Simulation summary

Sc2Ti6As3P (Amm2)
functional: r2SCAN
theoretical density: 5.282 g/cm^3
mean nearest-neighbour distance: 2.661 angstrom
lattice constant a: 5.259 angstrom
b: 5.259 angstrom
c lattice constant: 14.39 angstrom
mean As–neighbor distance (9 nearest neighbors): 2.695 angstrom

B2 WMo, vanadium on the W site, substituted fraction x = 1/16
functional: HSE06
substitutional energy: -0.6 eV

thortveitite (scandium pyrosilicate), Pd on the Sc site, dopant: Pd, 25%
functional: vdW-DF-cx
theoretical maximum gap around the Fermi energy: 2.041 eV
theoretical HOMO-LUMO energy gap ΔEHL: 0.241 eV

monoclinic Hg2Zn2S3Se (Cm, no. 8), Bi on the Se site, substituted fraction x = 1/4
functional: optPBE-vdW
remark: doubtful: it includes the strain energy of another functional's geometry
substitutional energy: 2.2 eV

tetragonal BaFeSi3 (I4mm, no. 107)
functional: MACE-MPA-0 (machine-learned potential)
compression modulus: 107 GPa

elpasolite-type Cs2NaAlF6, (110) surface plane, 9.1 Å thick film
functional: HSE06
theoretical band gap: 7.0 eV

rhombohedral Sb3Te2 (R-3m, no. 166)
functional: SCAN+rVV10
average DOS within approximately ±0.2 eV of the Fermi level: 0.522 states/eV per atom

tetragonal Ba2FeGe2O7 (P-421m, no. 113), Bi on the Ge site, substituted fraction x = 1/8
functional: r2SCAN
lattice constant a: 8.466 angstrom
c lattice constant: 5.594 angstrom
average distance from the dopant site to its 4 nearest neighbors: 2.191 angstrom
relative change in volume per atom: 0.979 %

TaNbCrFe (P4mm), (110) surface, 6.5 Å film
functional: HSE06
WF: 4.7 eV

cubic HfPdCuGa (F-43m, no. 216)
functional: HSE06
theoretical band gap: 0.0 eV

trigonal CsNaHgF6 (P312, no. 149), (11-20) surface plane, 8.9 Å thick film
functional: r2SCAN
remark: doubtful: the gap is so narrow that the bands may be crossed or inverted
theoretical band gap: 0.1 eV

Fe2Co3, slab cut parallel to the (0001) plane, approx. thickness: 8 Å, orientation: {111} (parent cubic basis), substitution: Mn for outermost Co
functional: PBEsol
WF: 3.8 eV

orthorhombic TaTi4WRu6 (Imm2, no. 44)
functional: HSE06
theoretical band gap: 0.0 eV

tetragonal Y5GaAl4 (P4/mmm, no. 123), (110) surface plane, 10.1 Å thick film
functional: PBEsol
surface energy γ: 1.2 J/m²

monoclinic Sn3GeO8 (Cm, no. 8), neutral O self-interstitial, 36-atom host supercell, chemical potentials taken from the elemental phases
functional: HSE06
E_f: 1.7 eV

tetragonal MgYSn2 (I4/mmm, no. 139)
functional: MACE-MPA-0 (machine-learned potential)
remark: without LO-TO splitting
ω_max(Γ): 210 1/cm

monoclinic InGa5AsSb5 (P2, no. 3)
functional: LDA
theoretical HOMO-LUMO energy gap ΔEHL: 0.035 eV

GeSb2Te4 (R3m)
functional: r²SCAN+rVV10
theoretical maximum gap around the Fermi energy: 0.278 eV
theoretical HOMO-LUMO energy gap ΔEHL: 0.278 eV

triclinic Y6CoBr10 (P-1, no. 2), (010) surface plane, 8.0 Å thick film
functional: PET-OMat-S (machine-learned potential)
surface energy γ: 0.1 J/m²

monoclinic AsSe2 (C2/m, no. 12), two-dimensional structure, 3 layers thick
functional: r²SCAN+D3(BJ)
energy of cleavage: 0.4 J/m²

rhombohedral BaCoS2O8 (R-3, no. 148), neutral Co monovacancy, calculated in a cell of 48 atoms
functional: r2SCAN
total magnetic moment per cell: 11 Bohr magnetons
largest local spin magnetic moment μ_spin: 2.974 Bohr magnetons

hexagonal NbCu2 (P63/mmc, no. 194), (10-10) surface plane, 4.2 Å thick film
functional: r²SCAN+SOC
theoretical band gap: 0.0 eV

HfPt6Ag (P4/mmm), neutral Hf vacancy, 32-atom cell
functional: r2SCAN
average nearest-neighbor outward relaxation at the defect site: -0.052 angstrom
largest atomic shift in the host crystal: 0.056 angstrom

RhCo2NiAg2 (P1)
functional: PBEsol
magnetic moment: 0.8 μ_B/atom

tetragonal TaNb7 (I4/mmm, no. 139)
functional: PBEsol
remark: without LO-TO splitting
ω_max(Γ): 217 1/cm

cubic CsKSiH6 (F-43m, no. 216), (110) surface plane, 11.4 Å thick film
functional: HISS+SOC
E_vac − E_CBM: 1.6 eV

trigonal Lu2SnCl2 (P-3m1, no. 164), two-dimensional structure, 1-layer slab
functional: LDA (VWN)+SOC
average DOS within approximately ±0.2 eV of the Fermi level: 0.253 states/eV per atom

Hg3Zn2Te5 (Imm2)
functional: GW (G0W0@r²SCAN)
theoretical band gap: 0.7 eV

tetragonal Cs2AlHF4 (P4/mmm, no. 123)
functional: SevenNet-l3i5 (machine-learned potential)
formation energy: -2.6 eV/atom

AlB2-type MnB2 (P6/mmm), V substituting for Mn, 1 in 8
functional: PBEsol
average DOS within approximately ±0.4 eV of the Fermi level: 0.348 states/eV per atom
degree of spin polarisation around EF: -20.39 %
total magnetic moment per cell: 1.497 Bohr magnetons
largest local spin magnetic moment μ_spin: 2.143 Bohr magnetons

trigonal tantalum heminitride (P-31m, no. 162), (10-11) surface plane, 13.4 Å thick film
functional: mBEEF
remark: doubtful: it includes the strain energy of another functional's geometry
surface energy γ: 2.8 J/m²

hexagonal Ca3InO (P63/mmc, no. 194), (11-20) surface plane, 13.7 Å thick film
functional: HSE06
average DOS within approximately ±0.2 eV of the Fermi level: 0.508 states/eV per atom